First-principles data

Within r2SCAN+rVV10 with HSE06 band edges, Mo(110) [Im-3m] deposited on PtS2(0001) [P-3m1] (remark: this method failed a lab check: a barrier's change between two metals on one substrate) is found to have an electron barrier of 0.666 eV and a hole barrier of 0.534 eV.
Within r2SCAN+rVV10 with HSE06 band edges, P63/mmc MoS2(0001) on Pna21 MgSiN2(010) is found to have a valence offset (film less substrate) of 0.792 eV and a conduction offset (film less substrate) of -3.35 eV.
the C(0001) [P63/mmc]/Bi2Te3(0001) [R-3m] interface was studied in r2SCAN+rVV10 (remark: this method failed a lab check: work of separation), where its work of separation equals 0.282 J/m².
Pnma Ni2Si(001) on Fm-3m ZrO2(110) was studied in r2SCAN+rVV10 with HSE06 band edges (remark: this method failed a lab check: a barrier's change between two metals on one substrate), where its electron barrier equals 1.13 eV and its hole barrier equals 3.87 eV.
Within r2SCAN+rVV10, Fm-3m LaSe(100) on Fm-3m Cu(111) is found to have a work of separation of 1.73 J/m², a shortest distance across of 2.75 Å and a contact potential of -2.68 eV.
the NiF2(110) [P42/mnm]/In2Si2O7(010) [C2/m] interface was studied in r2SCAN+rVV10, where its work of separation equals 0.798 J/m², its shortest distance across equals 1.98 Å and its interface dipole equals 1.23 eV.
P-3m1 Sc2C(0001) on C2/m Al2O3(100) was studied in r2SCAN+rVV10 (remark: this method failed a lab check: work of separation), where its work of separation equals 1.13 J/m².
Within r2SCAN+rVV10, P-421m BaTe3(001) on Fd-3m Ge(100) is found to have a work of separation of 0.710 J/m², a shortest distance across of 2.55 Å and an interface dipole of 0.418 eV.